Computed values

Al1 Mn4 Nb1 (F-43m)
functional: r2SCAN
interband ε2 (0.5 eV): 81
interband ε2 (0.75 eV): 52
interband ε2 (1 eV): 47
interband ε2 (1.25 eV): 50
interband ε2 (1.5 eV): 42
interband ε2 (2 eV): 32